Simulation summary

HSE06+D3(BJ) predicts that a V_O–2F complex near the a-HfO₂/monolayer MoS₂ interface (1.1 Å from interface 1 on the amorphous HfO₂ side) (remark: one site in one model; the defect moves or rebonds away from this site; includes a wider rearrangement of the stack; not checked against measurements) has an E_bind(2 F) referenced to free atoms, positive for binding, q = 0 for both initial and final states of 12.11 eV.
BEEF-vdW on rev-vdW-DF2 geometries gives an ordered monolayer of the thiol C8H18S (R-SH → RS* + ½ H2, R = octyl) on pristine (100) face of ZrN (molecular coverage 4.77 nm⁻², 1 per periodic cell) (remark: not checked against measurements) a per-molecule reaction energy ΔEr (from the uncoated surface and gaseous reactant, ΔEr < 0 favorable) of -2.13 eV and a bare-surface work function Φ0 of 2.71 eV.
r2SCAN+rVV10 gives a shorted parallel-plate capacitor made of (0001)-oriented WZ Al₀.₆₇Sc₀.₃₃N and (111)-oriented, titanium-terminated TiN electrodes (8 cation planes thick, ordered alloy with zigzag chains of the rarer cation, rock-salt TiN strained to fit the film, abrupt single-domain model, with 1/3 N removed and 1/3 O added for each outermost cation at its top interface, polarized toward the top interface, at the interface that the polarization points toward) (remark: not checked against measurements; the electrode is strained by up to 5.6%) a Sc(film)–Ti(electrode) contacts per unit interface area of 21.7 per nm², a min. contact length (film Sc to electrode Ti) of 2.78 Å, a mean separation of film Sc and electrode Ti atoms in contact across the interface of 3.68 Å, an Al(film)–Ti(electrode) contacts per unit interface area of 21.7 per nm², a min. contact length (film Al to electrode Ti) of 2.94 Å and a mean separation of film Al and electrode Ti atoms in contact across the interface of 2.99 Å.
HSE06 on r2SCAN+rVV10 geometries gives monoclinic (P21/c) Hf0.5Zr0.5O2 with Mg on 3.12% of the cation sites and compensating vacancies on 1.56% of the O sites (clamped to the polar phase's (001) plane at +1% biaxial strain, in its own lowest orientation, one quasi-random Zr16Hf15MgO63 cell) (remark: not checked against measurements) a shift of the highest occupied level from its position in the polar Pca2_1 film, using anion alignment of -0.05 eV and a CBO with respect to the polar Pca21 film, aligned at the anions of 0.14 eV.
DFT-r2SCAN predicts that a Pd-on-Cd substitution (Pd_Cd) in hawleyite (cadmium sulfide) has a Q_Bader(Pd), q = +1 of 0.57 e, a Q_Bader(Pd), q = 0 of 0.50 e and a Q_Bader(Pd), q = -1 of 0.31 e.
DFT-PBEsol predicts that substitutional Ti on Al sites at the Al₃Sc(111)/TaN(0001) interface (WC-type TaN, Ta-terminated) (one solute per 0.87 nm² of interface, lattice-matched at 1:4 surface cells with a 0° twist, mismatch strain of -1.6% and -1.6% taken up by TaN) (remark: the same calculation in r2SCAN missed its lab check; an idealized interface, with no sites tried inside the TaN; the conductor would break within itself first) has a free-surface minus interface segregation energy per solute atom (Rice-Wang, negative = embrittling), with the solute on the TaN fracture surface of 0.92 eV.
rev-vdW-DF2 predicts that the band of the twist of CH2 bonded to O and Ru (mixed with the rock of CH2 bonded to O and Ru; one mode per cell) at the reacting site after the step OMe* → H2C=O* + H* (earlier: OMe is adsorbed alone) on adsorbate-free Ru(0001) (slab model with a cell area of 1.0 nm²) (remark: not checked against measurements; the product may have lower forms) has an infrared intensity per cell for polarization perpendicular to the surface of 0.0 km/mol.
DFT-r2SCAN predicts that Cd migration by the vacancy mechanism in VN (P-6m2) (on N's site, paired with a vacancy of N) (remark: a structure wasn't relaxed in its final electronic state) has a QTAIM charge of Cd in the ground-state configuration of 0.11 e, a local magnetic moment on Cd in the most stable configuration of 0.03 μ_B, a defect-induced volume change upon relaxation, lowest-energy state of 15.2 Å^3, a minimum Cd-N distance in the ground state of 2.25 Å and a minimum Cd-V distance in the ground state of 2.36 Å.
optB86b-vdW predicts that monolayer ZrSSe on monolayer ZrS₂, Se-Zr-S from the bottom, in AbC BcA stacking (anion positions in capital letters, lowest plane first, strained to remove the lattice mismatch) (remark: not checked against measurements) has an electrostatic potential offset between vacuum plateaus (top minus bottom) of 52.5 mV, an ω_shear (rigid layers) of 11.6 1/cm and an interlayer breathing mode of rigid layers of 36.1 1/cm.
rev-vdW-DF2//r2SCAN+rVV10 predicts that the reaction Ga-O-H* + LaCp3 → Ga-O-La(C5H5)2* + CpH (next cycle's ligand exchange; following O-H* + GaMe3 → O-GaMe2* + CH4 and then O-GaMe2* + H2O → O-GaMe(OH)* + CH4 and then O-GaMe(OH)* + H2O → O-Ga(OH)2* + CH4; the grafted Ga is bonded to one O and one OH of the surface) on α-cristobalite SiO₂(101) at a hydroxyl coverage of 4.9 nm⁻² (one OH per silanol Si) (computational cell spanning 1.63 nm^2) (remark: not checked against measurements; the reference surface relaxed to a lower form; the starting fragment isn't quite the equation's) has a reactant adsorption energy (negative if bound) of -1.33 eV, an E(separated products) − E(separated reactants) of -0.72 eV, a pre-desorption reaction energy E_rxn (vs. separated reactants) of -1.52 eV and a desorption energy E_des of the gaseous product of 0.80 eV.
HSE06 ΔSCF gives an O atom (bonded to 2 Al at 1.71 to 1.74 Å with an angle of 123°; 0.3 Å into the amorphous Al2O3 from the interface) in a stack of Al₂O₃ on GaSb(001) with Ga termination (remark: atoms' shifts narrowly missed their lab check; one small model of the interface) an O 1s BE shift (reference: mean peak position inside the amorphous Al₂O₃ film) of -1.95 eV.
optB88-vdW//rev-vdW-DF2 gives the reaction Ir(Me-amd)(CO)2* → Ir(Me-amd)(CO)* + CO* on Ir(111) precovered with 7.4 Si per nm² (1.61 nm² cell, Me-amd: N,N'-dimethylacetamidinate) (remark: the same calculation in rev-vdW-DF2 missed its lab check on clean surfaces' barriers; the surface itself rearranges; the barrier may be far too high, as the path may not begin at the reactant's lowest pose) a forward barrier Ea,fwd, referenced to the adsorbed reactant of 1.88 eV.